[r2SCAN] monoclinic HfO₂ (P2₁/c), interstitial Ni, spin magnetic moments of 1 and 0 μB in charge states +3 and +2, respectively: generalised configuration coordinate offset ΔQ between the +3 and +2 charge states = 2.59 amu^½ Å, largest single-atom relaxation between charge states +3 and +2 = 0.24 Å
[HISS] α-Al₂O₃ (R3̄c), Al self-interstitial, total magnetization (μB): 1 for q = 0, 0 for q = -1, metastable minimum for q = 0: generalised configuration coordinate offset ΔQ between the 0 and -1 charge states = 1.82 amu^½ Å, largest single-atom relaxation between charge states 0 and -1 = 0.21 Å
[HISS] 4H-SiC, pair made of Si-site As and C-site Cl, at h-C and h-Si lattice sites, total magnetization 0 μB for q = 0 and 1 μB for q = -1 (remark: depends on the cell's size): generalised configuration coordinate offset ΔQ between the 0 and -1 charge states = 1.49 amu^½ Å, largest single-atom relaxation between charge states 0 and -1 = 0.26 Å